Computed values

Task: estimate the HSE06 on r²SCAN geometries result for an O atom (bonded to 1 In, 1 Ga and 2 Zn; 3.83 Å from the defect) at an O vacancy holding two H (charge +2; as one H on metal and a hydroxyl; the missing O was bonded to 1 Ga and 3 Zn; nearest metals Zn at 1.8 Å, Zn at 1.9 Å, Zn at 2.7 Å, Ga at 3.1 Å and In at 3.4 Å) in InGaZnO₄ in the amorphous phase (remark: such values missed their lab check; a learned potential made the glass).
Answer: quadrupole coupling C_Q of ¹⁷O 3.85 MHz

Q: What does DFT-r2SCAN give for dissolved Ru in rhodium (Rh) (Fm3̄m, cubic) (remark: this method missed its lab check on differences between solutes)?
A: The equilibrium activation energy of diffusion by vacancies, from its most stable site is 3.93 eV.

Task: estimate the r²SCAN+rVV10 result for bis(ethylcyclopentadienyl)ruthenium adsorbed on a full inhibitor layer of butanethiol (bound by BuSH + OH* → C4H9S* + H2O; 5.6 per nm²) on Cu₂O(100) surface bearing 5.6 bridging OH groups per nm², representing the native oxide of copper (lateral cell area: 1.43 nm²) (remark: crowded by its periodic images).
Answer: shortest distance from the molecule's H to an inhibitor's H 2.28 Å, height of the precursor's Ru above the undisturbed layer's top heavy atom 3.9 Å and net Bader charge of the adsorbed molecule 0.01 e

Task: estimate the LAK + Boltzmann transport with a constant mean free path result for NiAs-type NbS (P63/mmc) (r2SCAN structure) (remark: not checked against measurements; the lattice has imaginary phonons at 295 K in one or more functionals).
Answer: transverse orbital magnetoresistance Δρ/ρ (averaged over three axes, with field times mean free path at 100 T nm) 1.4 %, transverse orbital magnetoresistance Δρ/ρ (averaged over three axes, with field times mean free path at 1000 T nm) 30 %, longitudinal orbital magnetoresistance Δρ/ρ (averaged over three axes, with field times mean free path at 100 T nm) 0.47 % and longitudinal orbital magnetoresistance Δρ/ρ (averaged over three axes, with field times mean free path at 1000 T nm) 13 %

Task: estimate the PBE0-D3(BJ)//ωB97X-D3(BJ) result for the gas-phase dissociative electron attachment e⁻ + GeH2(tBu) → GeH2 + tBu⁻ (remark: not checked against measurements).
Answer: thermochemical threshold energy at 0 K 2.03 eV

Task: estimate the r²SCAN+rVV10//rev-vdW-DF2 result for Ta(HN(CH3)2)N adsorbed on N-terminated ε-TaN(10-11) (remark: the same calculation in rev-vdW-DF2 missed its lab check).
Answer: formation energy (against Ta(s), CH4(g), NH3(g) and H2(g)) -0.17 eV

Q: What does ωB97M-V//ωB97X-D3(BJ) give for gaseous TiBr2⁻ (quartet, anion of: titanium dibromide) (remark: a ground state's spin is unsure)?
A: The electronic energy of the doublet relative to the quartet is -0.08 eV.

Task: estimate the ωB97M-V//ωB97X-D3(BJ) result for the gas-phase dissociation BCl2(NSi2H6)⁺ → BCl(NSi2H6) + Cl⁺ (remark: not checked against measurements).
Answer: dissociation energy at 0 K 8.47 eV

Q: What does PBEsol + transition-state theory with r²SCAN vibrations give for Ti5Si3 (P63/mcm) (0.2 at.% excess Ti) (remark: the same calculation in r2SCAN missed its lab check on diffusion in compounds; a lower path may exist)?
A: The Arrhenius activation energy at 300 °C of the net-transport (not tracer) diffusivity of Ti (in the basal plane) is 4.56 eV, the log10 of the net-transport (not tracer) diffusivity of Ti in cm²/s at 100 °C (in the basal plane) is -60.7, the log10 of the net-transport (not tracer) diffusivity of Ti in cm²/s at 300 °C (in the basal plane) is -39.7 and the log10 of the net-transport (not tracer) diffusivity of Ti in cm²/s at 400 °C (in the basal plane) is -33.7.

Task: estimate the DFT-PBEsol result for adsorbed atomic Cl on the (111) surface of copper (Cu) (Fm3̄m, cubic) (vicinal (332) face without reconstruction, 11.7 Å terraces separated by close-packed B ledges (triangular microfacets), one Cl per 7.6 Å of ledge, occupying an hcp hollow at the centre of the terrace and bonding to 3 terrace Cu) (remark: converged only to about 0.04 eV).
Answer: change in the work function from the clean surface's 0.08 eV

Q: What does rev-vdW-DF2 give for the reaction Ti(N(CH3)2)Cp(NH)* → Ti(N(CH3)2)(Cp)* + NH* on N/Ti-terminated TiN(100) (remark: this method puts whole depositions too far uphill)?
A: The reaction energy (each species adsorbed separately) is 2.01 eV.

Q: What does B2GP-PLYP-D3(BJ)//ωB97X-D3(BJ) give for gaseous GeCl2(NHMe2) (name: dichloro(dimethylamine)germanium) (remark: not checked against measurements)?
A: The vertical ionization energy is 8.94 eV, the adiabatic ionization energy is 8.28 eV, the adiabatic electron affinity (the anion is in loosely held pieces) is 0.66 eV and the anion vertical detachment energy (the anion is in loosely held pieces) is 2.75 eV.